Calculated properties

La2YAl3O9 (space group Cmmm) by DFT (PBE) -> mean electron effective mass 0.53 m_e
rhombohedral NaYbTe2 (space group R-3m) by DFT (r2SCAN) -> mean electron effective mass 0.44 m_e